Computed values

bare Mo(110) surface, surface Mo atom (bonded to 10 Mo, and to 2 Cl of the adsorbate; 0.2 Å above the adsorbate-free surface's top heavy atom) beside the adsorbed product of the step WCl4* → WCl3* + Cl* (earlier: WCl5 dissociates at its bond to Cl), coverage 0.89 per nm²
functional: PBEsol ΔSCF on r²SCAN+rVV10 geometries
remark: its lab check passed, but had no case like this; the product may have lower forms
Mo 3d5/2 XPS peak position on a Fermi-referenced binding-energy scale calibrated with one measured line: 227.91 eV
Mo 3d5/2 binding energy shift relative to the substrate peak: 0.02 eV